Simulation summary

Crystal  Space group  System  Theory  Remark  Result
phenacite-type Ge$_3$N$_4$  -  -  GLLB-SC  -  electron effective mass 0.25 m_0
InF$_3$  #221  -  DFT-PBE  -  arithmetic mean of the Voigt and Reuss shear moduli 34.52 GPa; isotropic Young's modulus in the Voigt–Reuss–Hill (VRH) scheme 91.36 GPa; elastic tensor component C$_{11}$ 214.2 GPa; elastic tensor component C$_{12}$ 22.18 GPa; elastic tensor component C$_{44}$ 14.49 GPa
β1-NiZn  -  -  MS2  -  electronic density of states near the Fermi level (within about 0.2 eV) 0.317 states/eV per atom; average v$_F$ 7.193 10⁵ m/s
SnGeS3Se  P1  -1.5% biaxial strain in the (001) plane  DFT-PBEsol  -  electron effective mass 0.28 m_0
Zn₂CoRhLa₂  Pnma  -  DFT-PBE  -  heat of formation -0.42 eV/atom
SiGe  #8  (010) in-plane biaxial strain of -1.6%  Tersoff (force field)  -  V/N 20.8 Å^3/atom
InGaAsSb  #25  (100) in-plane biaxial strain of -0.8%  DFT-PBEsol  -  strain energy E$_s$ 1.315 meV per atom; mean in-plane stress (negative in compression) -0.884 GPa
PdNiSi$_2$  #26  -  DFT (r2SCAN)  -  electronic density of states near the Fermi level (within about 0.2 eV) 0.262 states/eV per atom
InAlAsSb  P3m1  -3% uniaxial strain along [11-20]  DFT (LDA)  -  V/N 27.5 Å^3/atom
Li$_5$CuCl$_6$  #12  -  DFT (LDA)  -  electron effective mass 0.51 m_0
rutile TiO$_2$  -  under uniaxial strain of +1% in the [001] direction  MACE-MPA-0 (machine-learned potential)  -  strain energy E$_s$ 1.123 meV per atom; σ$_{uniaxial}$ (tensile > 0) 3.361 GPa
ZrTiS6  -  sheet, +3% biaxial strain in its plane  LAK  doubtful  ionization energy 6.26 eV